Simulation summary

formula	system	method	remark	s-projected atomic spin population (PAW sphere) [electrons]	p-electron spin moment of the atom within its PAW sphere [electrons]
amorphous Ga2O3	O atom (neighbours Ga at 1.88 Å (which has 5 O), Ga at 1.91 Å (4 O), Ga at 1.94 Å (5 O); 2.38 Å from the defect) at interstitial H (charge 0; as unbonded H; nearest metals Ga at 2.6 Å, Ga at 2.9 Å, Ga at 2.9 Å, Ga at 2.9 Å and Ga at 3.0 Å)	r²SCAN	a learned potential made the glass; the structure isn't a minimum in HSE06; this form is never the stable one in HSE06	0.003	0.049